DFT results

| Compound | Symmetry | System | Method | Remark | Result |
|---|---|---|---|---|---|
| iron phosphate | C2, #5 | - | r2SCAN+U | - | energy above competing phases 338 meV/atom |
| Rb2N2Cl | Pmmm, #47 | - | r²SCAN | - | largest atomic moment 0.15 μB; magnetisation 0.00 T; lead of parallel spins over the best other order -5.2 meV per magnetic atom |
| MgFeV4O12 | P2/m, #10 | - | r2SCAN+U | - | bulk modulus 59 GPa |
| Cd4Zn9Mn2Ge3S18 | P3m1, #156 | - | HSE06 | - | calculated band gap 1.58 eV |
| Mn5B3 | I4/mcm, #140 | - | r²SCAN | - | bulk modulus 194 GPa |
| HfNbNi2 | C2/m, #12 | - | r²SCAN | the magnetic order is undecided | net magnetic moment 0.11 μB/atom |
| Al2BiP | I-42d, #122 | - | r2SCAN+rVV10 | - | volume 25.4 Å³/atom |
| germanium antimonide | P-3m1, #164 | - | r2SCAN+rVV10 | - | formation energy 0.10 eV/atom |
| Zr6MnTe2 | P-62m, #189 | (11-20) surface | r²SCAN | - | surface energy 1.28 J/m2 |
| Sr2MgIn2N4 | C2/m | - | r²SCAN | - | density 5.50 g/cm³; energy above competing phases 58 meV/atom; cohesive energy 3.82 eV/atom; states at Fermi level 0.07 per eV per atom |
| Ni2GaAlS5 | P-3m1, #164 | - | r2SCAN+rVV10 | - | density 3.82 g/cm³; energy above competing phases 11 meV/atom; cohesive energy 4.35 eV/atom |
| Fe3CoAl4 | P4/mmm, #123 | (110) surface | r²SCAN | - | surface energy 2.18 J/m2 |
| Pt4CuSb3 | P63/mmc, #194 | - | r2SCAN+rVV10 | - | net magnetic moment 0.00 μB/atom |
| InZr3N5 | P-1 | - | r²SCAN | - | formation energy -1.38 eV/atom |
| BiSc3Te6 | Fdd2, #43 | - | r2SCAN+rVV10 | - | volume 31.4 Å³/atom |
| Ti4Ta5Zn4Sn6Ge2 | P4/mbm, #127 | - | r²SCAN | - | density 9.57 g/cm³; cohesive energy 4.50 eV/atom; states at Fermi level 0.463 per eV per atom |
| SrCa3Cr4O8 | Pmm2, #25 | - | r2SCAN+U | - | calculated band gap 2.04 eV |
| Fe4CoSiB2 | I4/mcm | - | r2SCAN with spin-orbit coupling in second variation | - | orbital moment of the most magnetic atom in r2SCAN 0.046 μB |
| NdFeTe3 | P4/nmm, #129 | - | HSE06+D3 | 4f levels left out | calculated band gap 0.00 eV |
| NiSc2O4 | P-1, #2 | - | r2SCAN+U | - | formation energy -3.10 eV/atom |
| Re2Ru3Os2Ir5 | Pm, #6 | - | derived from the RPA on the volume (on r2SCAN's orbitals) | - | density by the RPA 19.87 g/cm³ |
| Na2Cu3O4 | C2/m, #12 | - | r2SCAN+U | - | bulk modulus 102 GPa |
| Pb2PoS | R-3m, #166 | - | r2SCAN+rVV10 | - | shear modulus 22 GPa; Young's modulus 58 GPa |
| Ge2Si | P-1, #2 | - | r²SCAN | - | density 4.39 g/cm³; energy above competing phases 7 meV/atom; cohesive energy 4.13 eV/atom |